1. the reactant complex of the gas-phase abstraction MoF6 + H → MoF5 + HF, doublet: ωB97X-D3(BJ) interatomic distance R(Mo-F) for the bond cleaved during the reaction 1.82 Å, Mo-F Mayer bond order (bond broken by the reaction) 0.97, H–F distance (bond formed in the reaction) 3.51 Å, Mayer bond order of the H–F bond formed in the reaction 0.00
2. amorphous SiO2 with 4.1 OH per nm², reaction O-H* + MoO2Cl2 → O-MoO2Cl* + HCl at a full inhibitor layer of pinacolborane (bound by HBpin + H* → BC6H12O2* + H2; 2.8 per nm²), 1.45 nm² cell: rev-vdW-DF2//r²SCAN+rVV10 (remark: not checked against measurements; one patch of a glass that a learned potential made; the reference layer relaxed to a lower form; the slab has a lower form) ΔE‡ relative to the separated reactants 1.48 eV, activation energy E<sub>a</sub> referenced to the adsorbed state 1.86 eV, reaction energy to the adsorbed products, relative to the separated reactants 1.35 eV, reaction energy including product desorption, relative to the separated reactants 1.19 eV
3. C (#227), (111)[11-2] shear at a constant hydrostatic pressure of 8 GPa, other stress components relaxed, stress and strain relative to the hydrostatic state: RPBE shear component of the Cauchy stress at an imposed shear strain of 21% 79.1 GPa, shear component of the Cauchy stress at an imposed shear strain of 24.5% 85.4 GPa, shear component of the Cauchy stress at an imposed shear strain of 28% 89.8 GPa, shear component of the Cauchy stress at an imposed shear strain of 31.5% 92.7 GPa, shear component of the Cauchy stress at an imposed shear strain of 32.5% 92.9 GPa, shear component of the Cauchy stress at an imposed shear strain of 33.2% 92.8 GPa
4. aniline adsorbed on Si(110), with one H on each top Si atom, coverage 0.80 per nm², intact: r²SCAN+rVV10 deformation energy of the surface 0.01 eV, molecular deformation energy on adsorption 0.00 eV, interaction energy between the distorted adsorbate and distorted surface -0.50 eV, change in nonlocal dispersion energy on adsorption -0.30 eV
5. hydroxylated monoclinic HfO<sub>2</sub>(-111) bearing 2.3 μ1-OH, 2.3 bridging OH and 2.3 H<sub>2</sub>O per nm², etch step *Hf + *OH + HF(g) → *Hf-F + H2O(g) (HF turning OH into H2O), periodic surface cell, 1.31 nm² in area: r²SCAN+rVV10 interatomic Hf-F distance in the activated complex (bond made by the reaction) 3.04 Å, interatomic O-H distance in the activated complex (bond made by the reaction) 1.37 Å, F-H separation at the saddle point (bond broken in the reaction) 1.03 Å, O-Hf separation at the saddle point (bond broken in the reaction) 2.15 Å, lower bound on the barrier's imaginary frequency along the reaction coordinate at the transition state 57 cm^-1
6. V_O filled by two H in low-density amorphous InGaZnO<sub>4</sub> (mass density 4.75 g/cm³), averaged across sites: HSE06 (remark: a learned potential made the glass; not checked against measurements) energy change per H on filling the vacancy from H<sub>2</sub> gas (negative if energy is released), charge state 0 when empty and 0 when filled, E<sub>F</sub> = E<sub>C</sub> 0.13 eV, energy change per H on filling the vacancy from H<sub>2</sub> gas (negative if energy is released), charge state +2 when empty and 0 when filled, E<sub>F</sub> = E<sub>C</sub> -0.30 eV
7. CuO/Cu(111) adsorption system: detailed balance with unit sticking on RPBE//rev-vdW-DF2 (remark: the same calculation in rev-vdW-DF2 missed its lab check on binding energies) common logarithm of the desorption rate coefficient k<sub>des</sub> in s⁻¹ at 200 °C -16.0, common logarithm of the desorption rate coefficient k<sub>des</sub> in s⁻¹ at 300 °C -10.3, common logarithm of the desorption rate coefficient k<sub>des</sub> in s⁻¹ at 400 °C -6.4
8. an isolated pair of neutral C and N atoms, lowest electronic state found, head-on collision, by centre-of-mass energy: scalar-relativistic CCSD(T) (remark: not checked against measurements) r<sub>min</sub> at 1 eV 0.885 Å, r<sub>min</sub> at 3 eV 0.863 Å, r<sub>min</sub> at 10 eV 0.803 Å, r<sub>min</sub> at 30 eV 0.703 Å, r<sub>min</sub> at 100 eV 0.543 Å, r<sub>min</sub> at 300 eV 0.358 Å
9. clean Mo(110) single-crystal surface, ordered monolayer of the phosphonic acid C4H11O3P (R-PO(OH)2 → RPO3* + H2, R = butyl), 4.09 × 10¹⁴ molecules/cm², 2 per cell: BEEF-vdW on rev-vdW-DF2 geometries (remark: not checked against measurements) reaction energy per molecule relative to the uncoated surface and gas-phase molecules (negative = favorable) -3.09 eV, work function of the bare surface 4.79 eV
10. amorphous Si<sub>3</sub>N<sub>4</sub> with surface densities of 4.3 NH<sub>2</sub> and 4.3 NH per nm², (cyclopentadienyl)trimethoxohafnium adsorbed on a full inhibitor layer of acetylacetone (enol) (bound by Hacac + NH2* → C5H7O2* + NH3; 3.4 per nm²), 1.16 nm² of surface per supercell: transition-state theory on ωB97M-V//r²SCAN+rVV10 (remark: not checked against measurements; one patch of a glass that a learned potential made; the slab has a lower form; with estimated vibrations) Arrhenius activation energy for molecular desorption (250 °C) 0.82 eV, lg(k<sub>des</sub>/s⁻¹), molecular desorption, T = 150 °C 8.6, lg(k<sub>des</sub>/s⁻¹), molecular desorption, T = 250 °C 10.5, lg(k<sub>des</sub>/s⁻¹), molecular desorption, T = 350 °C 11.7
11. HfZrO4 (Cmmm), interstitial P: G₀W₀@r²SCAN + r²SCAN relaxation energies (remark: a lower state may be missing; a charge may not be stable; the host's gap may be too narrow; the carriers probably lie mostly on the host's atoms; not converged with the cell's size; not checked against measurements) (-3/-4) CTL above the VBM 4.90 eV, (-4/-5) CTL above the VBM 4.99 eV
12. gaseous Au(N2)⁺, singlet, rearranged, cation of: (dinitrogen)gold: ωB97X-D3(BJ) harm. freq. (mode 1/4, ascending) 204 cm^-1, harm. freq. (mode 2/4, ascending) 205 cm^-1, harm. freq. (mode 3/4, ascending) 260 cm^-1, harm. freq. (mode 4/4, ascending) 2509 cm^-1